Simulation summary

| Compound | Space group | System | Method | Remark | Result |
|---|---|---|---|---|---|
| the product complex of the gas-phase ligand exchange AlH(CH3)2 + SiH2Cl2 → AlH2(CH3) + SiHCl2CH3 | - | singlet | ωB97X-D3(BJ) | - | Al–C separation for the bond that undergoes scission in the reaction 3.72 angstrom; MBO of the Al–C bond that breaks in the reaction 0.00; Si–H separation for the bond that undergoes scission in the reaction 2.86 angstrom; MBO of the Si–H bond that breaks in the reaction 0.05; d(Al–H) for the bond formed by the reaction 1.60 angstrom; Mayer bond order of the Al–H bond formed in the reaction 0.89 |
| gas-phase reaction B(OEt)3 + H2O → B(OH)(OEt)2 + EtOH | - | - | ωB97M-V//PBE0-D3(BJ) | not checked against measurements; the barrier from the reactants' complex may be much higher | single-step enthalpy of the transition state relative to separated reactants at 298 K 90.0 kJ mol⁻¹; Δ‡G (one step, 298 K, 1 bar, from separated reactants) 136 kJ mol⁻¹; Δ‡G (one step, 500 K, 1 bar, from separated reactants) 167 kJ mol⁻¹; Δ‡G (one step, 700 K, 1 bar, from separated reactants) 198 kJ mol⁻¹ |
| gas-phase dissociative electron attachment e⁻ + MeNH2 → CH3⁻ + NH2 | - | parent molecule: methylamine | r²SCAN-D4//ωB97X-D3(BJ) | not checked against measurements | reaction threshold energy from thermochemistry at 0 K 3.36 eV |
| isolated neutral He–Be atom pair | - | lowest electronic state found, relative to the separated-atom limit | scalar-relativistic MP2 | not checked against measurements | interaction energy at a separation of 1.2 Å 2.654 eV; interaction energy at a separation of 1.3 Å 2.172 eV; interaction energy at a separation of 1.4 Å 1.813 eV; interaction energy at a separation of 1.5 Å 1.522 eV; interaction energy at a separation of 1.6 Å 1.272 eV; interaction energy at a separation of 1.8 Å 0.866 eV |
| adsorbed CH₃N(CH₃)CCH on Al/Ni-terminated NiAl(110) | - | - | r²SCAN+rVV10//rev-vdW-DF2 | the same calculation in rev-vdW-DF2 missed its lab check on binding energies | harmonic ΔG_ads at 200 °C, 10 Pa -1.34 eV; harmonic ΔG_ads at 300 °C, 10 Pa -1.06 eV; harmonic ΔG_ads at 400 °C, 10 Pa -0.78 eV |
| decomposition of adsorbed BOC(CH₃)(CHC(CH₃)(O)) to adsorbed acetylacetonate and adsorbed atomic boron on the (111) surface of iridium | - | acac: acetylacetonate | rev-vdW-DF2 | not checked against measurements | energy change of the surface reaction, each species adsorbed on its own 0.95 eV |
| reaction WOCl4(g) + 10 SiH3Cl(g) → WSi2(s) + 7 SiCl2(g) + SiO(g) + 15 H2(g) | - | - | ωB97M(2) with measured sublimation enthalpies and rev-vdW-DF2's formation energy of the solid | the same calculation in ωB97M-V missed its lab check | reaction enthalpy at 298 K 8.09 eV |
| a rearranged form of bare monoclinic HfO2(001), after adsorbing 0.9 HCl per nm² | - | 1.05 nm² cell | r²SCAN+rVV10 | from a provisional projection | avg. ICOHP (Hf–O back bonds, intact), before modification, surface Hf binding 1 added Cl -5.24 eV; ⟨ICOHP⟩ of intact Hf–O backbonds, after modification, surface Hf with 1 added Cl -4.76 eV |
| Si₃H₈ on Si-terminated NbSi₂(10-12) | - | - | rev-vdW-DF2 | some starts fell apart, so it may be short-lived | change in zero-point vibrational energy (ZPVE) upon adsorption -0.07 eV; net Bader charge of the adsorbate -0.92 e; ΔΦ upon adsorption (1 adsorbate per 1.53 nm²) -0.23 eV; wavenumber of the stiffest harmonic adsorbate mode 2100 1/cm |
| dehydrated amorphous SiO₂ surface exposing strained silicon atoms and bearing 1.4 free OH groups per square nanometer | - | O atom (bonded to C and Si, and to Si of the surface) of intact adsorbed SiMe3(OMe), 0.69 nm⁻² coverage | HSE06 ΔSCF on r²SCAN+rVV10 geometries | not checked against measurements; one small patch, and a learned potential made the glass; the surface is metastable, as it has a lower form | core-level O 1s binding-energy shift (relative to O bonded to C and Si in gaseous SiMe3(OMe)) 2.50 eV |
| the reaction CH3CCH* → CH2CCH* + H* on N/Ti-terminated TiN(100) | - | - | rev-vdW-DF2 | - | d_TS(C-H), breaking bond 1.47 angstrom; ν‡ (magnitude of the imaginary frequency, fixed slab) 1262 1/cm; net adsorbate charge at the transition state from Bader analysis -0.19 e; ΔZPE‡ (forward) -0.19 eV |
| cubic InAs (110) | No. 216 | In site 0.73 Å under the highest surface atom, optimized 1×1 slab, 19.4 Å thick, cut between layers with spacing d = 2.16 Å, In + As termination at both top and bottom | r2SCAN meta-GGA | - | z − z_bulk (z along the outward surface normal) -0.48 angstrom; lateral atomic relaxation from the bulk-truncated position 0.43 angstrom; net Bader charge 0.73 e; d_min(In-As) 2.613 angstrom |
| [Au(NH₃)₂(OH)(H₂O)]²⁺ dissolved in water | - | sq. planar, 2S + 1 = 1 | B3LYP-D4/C-PCM with no outer waters | - | highest normal-mode frequency (harmonic) 3740 1/cm |
| 2H-MoSe₂ | - | Hf_Mo | DD-RSH-CAM | - | shortest Hf–Se bond length, q = 0 2.60 angstrom; distance of the Hf atom from the lattice site, charge 0 0.02 angstrom; shortest Hf–Se bond length, q = -1 2.60 angstrom; distance of the Hf atom from the lattice site, charge -1 0.02 angstrom; shortest Hf–Se bond length, q = -2 2.60 angstrom; distance of the Hf atom from the lattice site, charge -2 0.00 angstrom |
| the Σ7 (321)[-111] symmetric tilt grain boundary in fluorite CoSi2 | - | - | r2SCAN meta-GGA | not checked against measurements; may include another fault beside the boundary; a lower structure may exist | interfacial work of separation 2.52 J m-2 |
| wurtzite GaN | - | Rhᵢ, minimum-energy configuration at every charge state | r2SCAN meta-GGA | not checked against measurements | relaxation volume for q = -1, E_F at the VBM 22.1 Å³; charge-state -1 relaxation volume, Fermi level pinned to the conduction band edge 16.4 Å³; dΔE_f/dε for (001) in-plane biaxial strain (positive in tension), q = -1, ε_F = 0 at the VBM -429 meV/%; minimum ∂E_form/∂ε over orientations, uniaxial tension along [100] with lateral relaxation, charge state -1, Fermi level at E_v -179 meV/%; max. dE_f/dε over orientations (uniaxial stress ∥ [100], tensile ε > 0, q = -1, E_F = E_VBM) -77 meV/% |
| rutile SnO₂ | - | V_Sn-F_O associate, charge -3, atom: F with 2 Sn at 2.04 to 2.08 Å, part of the defect | HSE06 ΔSCF on r²SCAN geometries | such values missed their lab check, which had only other elements | ΔE_B(F 1s) relative to F_O (q = +1) -2.29 eV |
| Si2Cl6 adsorbed on Si-terminated ZrSi2(021) (axes c < a < b) | - | - | rev-vdW-DF2 | - | change in zero-point vibrational energy (ZPVE) upon adsorption 0.02 eV; net Bader charge of the adsorbate -0.11 e; ΔΦ upon adsorption (1 adsorbate per 0.92 nm²) -0.13 eV; wavenumber of the stiffest harmonic adsorbate mode 581 1/cm |
| Ge | Fd-3m | V on Ge's site at the extrinsic stacking fault on (111), charge +1 | r²SCAN (VASP) | not checked against measurements; the charge may not stay on the guest | segregation energy at the site closest to the fault plane (negative = bound) -0.008 eV; E_seg at the most stable site near the fault, negative for binding -0.024 eV |
| lutetium and niobium co-doped tetragonal-phase HfO₂ (P42/nmc), at 6.25% and 6.25% of cation sites, respectively | - | zero stress, one Hf₂₈Lu₂Nb₂O₆₄ special quasirandom structure (SQS) | DFT (PBEsol) | the same calculation in r2SCAN+rVV10 missed its lab check | energy difference from the polar Pca2_1 phase, E − E(Pca2_1) 55.9 meV per formula unit |
| (0001) face of beta-Si₃N₄ bearing 6.0 NH₂ and 6.0 NH species per square nanometre | - | N atom (in C7H14HfN3; bonded to H, N and Hf; accepting an H bond from N) of the adsorbed product of the step N-Hf(C5H5)(NMe2)2* + N2H4 → N-Hf(C5H5)(NMe2)(NHNH2)* + HNMe2 (earlier: HfCp(NMe2)3 binds at N-H and loses NMe2 as HNMe2), 0.67 nm⁻² coverage | r²SCAN ΔSCF on r²SCAN+rVV10 geometries | not checked against measurements; the product may have lower forms | N 1s binding energy shift relative to N bonded to 2 H and N in gas-phase N₂H₄ -3.14 eV; initial-state N 1s CLS vs. N with 2 H and one N as nearest neighbors in N₂H₄ vapor -0.76 eV; N 1s final-state shift vs. N with 2 H and one N as nearest neighbors in N₂H₄ vapor -2.38 eV |
| orthorhombic YAu | No. 63 | after r2SCAN structural relaxation, unit cell with a < c < b | HSE06 hybrid DFT | - | product of bulk resistivity and electron mean free path for current along a, with constant mean free path 13.9 ×10⁻¹⁶ Ω m²; (ρ₀λ)_b, constant mean free path 18.3 ×10⁻¹⁶ Ω m²; ρ₀λ product along c (constant mean free path approximation) 15.0 ×10⁻¹⁶ Ω m²; ρ×λ figure of merit (constant mean free path, from the isotropic average of the conductivity tensor) 15.5 ×10⁻¹⁶ Ω m² |
| CH₃Cl on Si-terminated tetragonal MoSi₂(112) | - | - | rev-vdW-DF2 | - | change in zero-point vibrational energy (ZPVE) upon adsorption 0.02 eV; net Bader charge of the adsorbate 0.02 e; ΔΦ upon adsorption (1 adsorbate per 1.24 nm²) -0.42 eV; wavenumber of the stiffest harmonic adsorbate mode 3086 1/cm |
| gas-phase dipolar dissociation e⁻ + As(SiH₃)₃ → As(SiH₃)₂⁻ + SiH₃⁺ + e⁻ | - | - | ωB97M-V//ωB97X-D3(BJ) | not checked against measurements | reaction threshold energy from thermochemistry at 0 K 8.71 eV |
| SiC | F-43m | As on C's site at the intrinsic stacking fault on (111), charge +1, relative to its site in the bulk on the polar fault's lower-energy side | r²SCAN (VASP) | not checked against measurements; uncertain by about 0.01 eV from the potential step across the fault | segregation energy E_seg (negative if favourable) in locally hexagonal stacking, 0.3 Å from the fault centre on the anion-face side 0.135 eV; site energy at 2.2 Å from the fault center toward the cation face (hexagonal stacking) -0.021 eV; segregation energy E_seg (negative if favorable) in locally cubic stacking, 2.8 Å from the fault center on the anion-face side 0.239 eV; segregation energy in a cubic-stacked layer 4.7 Å from the fault centre towards the cation face -0.044 eV; segregation energy in a cubic-stacked layer 12.3 Å from the fault centre towards the cation face -0.001 eV |
| the aqueous cleavage of the Si-O bond of SiF3-OSi(CH3)3 (a cluster model of a silylated oxide or low-k film) by HF with H3O⁺ | - | 3 further explicit waters, etchant at 1 mol/L, its parts already together, associative path | LC-ωPBE-D3(BJ)/SMD//B3LYP-D4 | this method missed its lab check | reactant-complex free energy at 25 °C, referenced to the free reactants 37.7 kJ mol⁻¹; first transition-state free energy with respect to infinitely separated reactants (silicon–fluorine bond formation and hydrogen transfer, 25 °C) 59.5 kJ mol⁻¹; Gibbs free energy at 25 °C of adduct intermediate Int1 referenced to the infinitely separated reactants 37.4 kJ mol⁻¹; G_rel of the 2nd TS (H transfer, 25 °C, reference: reactants at infinite separation) 37.5 kJ mol⁻¹; Gibbs free energy of the second intermediate (adduct) relative to the separated reactants at 25 °C 27.9 kJ mol⁻¹; Gibbs energy ΔG of transition state 3 (silicon–oxygen bond formation) at 25 °C with respect to the reactants at infinite separation 36.0 kJ mol⁻¹ |
| clean (111) surface of copper | - | reaction [C4H9S]* + HfCp(NMe2)3 → NMe2* + [C4H9S]Hf(C5H5)(NMe2)2* (HfCp(NMe2)3 = (cyclopentadienyl)tris(dimethylamido)hafnium) at a full inhibitor layer of diethyl sulfide (bound by Et2S → C4H9S* + ½ H2; 2.7 per nm²), slab cell with a surface area of 1.48 nm² | optB88-vdW//r²SCAN+rVV10 | not checked against measurements | reaction energy from the separated reactants to the adsorbed products 0.76 eV |
| interstitial oxygen in low-density amorphous InGaZnO₄ (4.75 g/cm³) | - | at a site where it rests at charge 0 as a peroxide ion, with O bonded to Ga at 1.86 Å, and O bonded to Zn at 1.97 Å, In at 2.14 Å | HSE06 (relaxed in HSE06) | a learned potential made the glass; not checked against measurements, and a related check on crystals missed; one site in one model | trap depth E_c − E_t (−/0) 0.60 eV; trap depth E_c − E_t (2−/−) 1.31 eV; trap level E_t − E_v (2−/0) 1.68 eV; trap level E_t − E_v (−/0) 2.03 eV; trap level E_t − E_v (2−/−) 1.33 eV |
| w-AlN | - | Ag_Al, using elemental reference phases for the atomic chemical potentials | rev-vdW-DF2 with HSE06 band edges | not converged with the cell's size; not checked against measurements | midgap formation energy 7.06 eV; thermodynamically stable charge state at E_F = E_VBM + E_g/2 -2 e |
| transition state for C penetration into the Ru(0001) surface | - | C at 1.7 at./nm², between its strongest binding sites on the surface and within 2.15 Å below it | rev-vdW-DF2 | - | lower frequency of the two C modes orthogonal to the reaction coordinate in a rigid host 756 1/cm; wavenumber ν̃ of the higher of two localised C modes across the path in a static lattice 759 1/cm |
| graphite (0001) | - | one impact of a neutral 14 eV Ar atom, θ_i = 60° from the normal, impact parameters b_1 = 1.38 Å and b_2 = 1.31 Å (both top-layer C), T_s = 0 K, at F_max on the projectile | RPBE on r²SCAN geometries | not checked against measurements; one trajectory, not a mean | P.E. w.r.t. the resting slab and a non-interacting projectile 2.95 eV |
| Al₂O₃ (amorphous, 7.2 surface OH per nm²) | - | N atom (bonded to 3 C, and to Al of the surface) of intact adsorbed NMe3, 0.90 nm⁻² coverage | PBEsol ΔSCF on r²SCAN+rVV10 geometries | one small patch, and a learned potential made the glass; the surface is metastable, as it has a lower form | N 1s binding energy (referenced to the vacuum level of the adsorbate-free surface, calibrated to one measured line) 405.85 eV |